{"formula": "germanium", "case": "interstitial gold atom, in the lowest form on its migration path", "xc": "PBEsol", "remark": "the same calculation in r2SCAN missed its lab check", "ΔV_rel (q = +1, EF = EV) [Å³]": 23.2, "V_rel (q = +1, EF = CBM) [Å³]": 30.2}
{"formula": "α-quartz silicon dioxide", "sg": "P3_221", "case": "vacancy on the oxygen sublattice paired with a sulfur atom occupying an oxygen lattice site, in the lowest form on its migration path", "xc": "HSE06", "remark": "a rival form or path lies close; not checked against measurements", "relaxation volume in charge state 0 [Å³]": 7.5}